Calculated properties

crystal	case	functional	remark	result
the reaction Al(CH3CH(CH2)CH3)2Cl* → Al(CH3CH(CH2)CH3)Cl* + CH3CH(CH2)CH3* on Al/Ni-terminated NiAl(110)	-	r2SCAN+rVV10//rev-vdW-DF2	this method puts whole depositions too far uphill	ΔE_r (each adsorbed species calculated separately) -0.02 eV
free pair of neutral germanium and indium atoms	lowest state found, E(AB) − E(A) − E(B)	scalar-relativistic MP2	not checked against measurements	interaction potential at an internuclear distance of 2.4 Å -2.009 eV
amorphous form of InGaZnO4	O atom (neighbours Ga at 1.84 Å (which has 4 O), Ga at 1.93 Å (4 O), Zn at 2.11 Å (5 O), In at 2.39 Å (4 O); 2.43 Å from the defect) at an O vacancy holding one H (charge +1; as H on metal; the missing O was bonded to 3 In and 1 Ga; nearest metals In at 1.9 Å, In at 2.1 Å, Ga at 2.4 Å, In at 2.4 Å and Ga at 3.3 Å)	r2SCAN	not checked against measurements; a learned potential made the glass; includes a lasting rearrangement of the glass; without the cell's charged background, about 0.2 eV higher per unit of positive charge; with the core hole its sign may differ	initial-state O 1s binding energy relative to the average for oxygen in the defect-free film 0.56 eV; O 1s BE shift (initial state only, same atom, defective minus pristine) 0.89 eV
Si27C18O45H54 model of porous organosilicate glass (SiCOH) with two methyls for every three silicon atoms	reaction Si-O + HCl → Si-Cl + H-O of one molecule with one Si-O bond, single typical site: bond length 1.61 Å, Si under attack with 4 O neighbors, departing O with 2 Si neighbors and a bond angle of 149°	r2SCAN+rVV10	the glass is a bond-switching model; rough, as the saddle's unstable mode wasn't resolved	ΔZPE‡ relative to the separated gas molecule and glass host 0.10 eV
W_In-H complex near the a-Al2O3/a-In3GaZn2O8 interface	6.5 Å deep in a-In3GaZn2O8, measured from interface 1	HSE06	one site in one model	net magnetic moment (spin only) in charge state +3 1 μ_B; largest local magnetic moment by Hirshfeld analysis, on W, charge state +3 0.76 μ_B
one added water molecule (whole or as two hydroxyls) in amorphous In-Ga oxide (In:Ga = 3:1)	charge 0, as two hydroxyls, with O bonded to In at 2.08 Å, In at 2.18 Å, and O bonded to Ga at 2.02 Å, In at 2.11 Å	r2SCAN	a learned potential made the glass	highest local vibrational mode frequency of the defect (harmonic, frozen host) 3517 cm-1; mean Bader charge on those oxygen atoms -1.27 e
Si-Si scission by OH⁻(aq) (Si model cluster: SiH2(OH)-SiH2SiH3)	1 M etchant, 3 more waters treated explicitly, associative channel	PBE0-D3(BJ)/SMD//B3LYP-D4	this method missed its lab check; in ωB97M-V/SMD it lies below a neighboring minimum, so is no barrier from that side	Gibbs free energy ΔG at 25 °C of the second transition state, in which the Si–Si bond breaks, referenced to infinitely separated reactants 17.1 kJ mol⁻¹
amorphous ternary oxide containing indium and gallium in a mole ratio of 1 to 1	O atom (neighbours Ga at 1.87 Å (which has 3 O), Ga at 1.94 Å (4 O), In at 2.04 Å (4 O); 2.58 Å from the defect) at an O vacancy (charge +1; the missing O was bonded to 1 In and 2 Ga; nearest metals Ga at 1.8 Å, Ga at 1.9 Å, In at 2.3 Å, In at 3.5 Å and Ga at 3.6 Å)	HSE06 on r2SCAN geometries	not checked against measurements; a learned potential made the glass; this form is never the stable one in HSE06	¹⁷O isotropic hyperfine coupling constant -56.5 MHz; principal value of A(¹⁷O) with the smallest magnitude -45.2 MHz; ¹⁷O hyperfine coupling A_yy (intermediate-magnitude principal value) -45.5 MHz; largest-magnitude ¹⁷O A-tensor principal component -78.7 MHz
HfO2 in the polar orthorhombic Pca2_1 phase	(001) film at -3% in-plane biaxial strain, single-domain switching via the tetragonal structure	PBEsol	the same calculation in r2SCAN+rVV10 missed its lab check; real films switch at far lower fields	intrinsic coercive field from max. dE/dP along the path, forward switching 20.5 MV/cm; intrinsic coercive field for backward switching, from the steepest slope of the energy path 20.0 MV/cm
CH3N adsorbed on Al-terminated RuAl(100)	-	rev-vdW-DF2	-	minimum adsorbate–surface N–Al distance 1.89 angstrom; max. C-H bond length (adsorbate) 1.12 angstrom; internal C-N bond length of the adsorbate 1.45 angstrom
H/Si(110) (H-capped everywhere but the reacting site)	band of the Si-H stretch of SiH bonded to three Si (2 modes per cell) at the reacting site after the step SiH2Cl* → SiH* + HCl(g) (at two bonded surface atoms (Si-SiH2Cl and Si-H)), slab model with a cell area of 1.3 nm²	PBEsol	not checked against measurements; the product may have lower forms; rough, from few k-points	infrared intensity per cell, sum of the two in-plane polarizations 100 km/mol
one Na atom on free-standing monolayer 1H-MoTe2 with two Te vacancies, one in each face and as close as they can be	where it lands, in a periodic sheet of 61 atoms	r2SCAN+rVV10	-	energy of the highest occupied state referenced to the atom-side vacuum level -4.32 eV; E_LUMO vs. vacuum level on the side with the atom -3.71 eV